Computed values

At the r2SCAN level, a Ca_Mg center in MgSe8Zn7 (space group F-43m) (ordered phase of the alloy) shows a distance from the Ca atom to its nearest neighbour, Se (charge 0) of 2.75 Å and a displacement of the Ca atom from the lattice site (charge 0) of 0.03 Å.